DFT results

formula	system	theory	spin density integrated over the atom's Voronoi cell [electrons]	spin-up minus spin-down s occupation in the atom's PAW sphere [electrons]	p-orbital spin population in the atom's PAW sphere [electrons]	integrated d spin density inside the atomic PAW sphere [electrons]
low quartz (silica)	S–C complex (S_{O}–C_{Si}), charge +1, spin 1/2, about C1 symmetry, nucleus: Si with 3 O at 1.61 Å and 1 S at 2.09 Å, 2.09 Å from the atom with the most spin	HSE	0.006	-0.003	-0.006	0.001